First-principles data

hybrid DFT (HSE06) gives the V_Au× defect (4-fold site) in Ga4CuAu3Sr2 (C222) (30-atom simulation cell) a density of electronic states g(E) within roughly 0.4 eV on either side of the Fermi level of 0.375 states/eV per atom.